Computed values

crystal & system & functional & remark & result \\
\hline
thermal NiAl ALD on the Al/Ni-terminated (110) face of NiAl with Ni(CO)₄ in the first half-cycle and Al(CH₃CH(CH₂)CH₃)3 in the second & doses: 10 Pa for 2 s then 100 Pa for 10 s, with 5 s purges & a mean-field microkinetic model on optB88-vdW//rev-vdW-DF2 (worse than guessing on published processes) & this model missed its lab check; growth from the precursor alone may be false; the model has no sink for the precursor's carbon, so any that stays limits growth; unlimited, CVD-like growth from an endless supply of gas, off the film's composition, with solid C favoured & net areal density of Al atoms added per cycle at 400 °C 510 atoms/nm²; net areal density of Ni atoms added per cycle at 400 °C 130000 atoms/nm² \\
(110) face of bare niobium & ordered monolayer of the phosphonic acid C12H27O3P (R-PO(OH)2 → RPO3H* + ½ H2, R = dodecyl), 5.21 molecules per nm², 2 per cell & rev-vdW-DF2 & not checked against measurements & monolayer formation energy per molecule from the uncoated substrate and the vapor (negative values favorable) -3.94 eV; area-normalised energy of reaction between the uncoated substrate and the vapour (negative when exothermic) -20.5 eV/nm²; substrate work function before coating 4.68 eV \\